gaseous TeMe(NHtBu), name: (tert-butylamido)(methyl)tellurium
functional: ωB97X-D3(BJ)
Te partial atomic charge (Hirshfeld): 0.13 e
Hirshfeld (stockholder) charge of the coordinated methyl group: -0.03 e
Hirshfeld partial charge on the NHC(CH3)3 group: -0.10 e